First-principles data

Calculations on the (101) surface of BaIr2Sn2 in I4/mmm (8.3 Å film) with DFT (r2SCAN) yield an E_vac − E_F of 3.63 eV. Calculations on the neutral point defect v_Li (next to 5 Li, 4 N and 1 V) in α-lithium nitridovanadate (48-atom simulation cell) with DFT (r2SCAN) yield a total magnetic moment per cell of 0.957 μB and a largest on-site spin moment of 0.218 μB.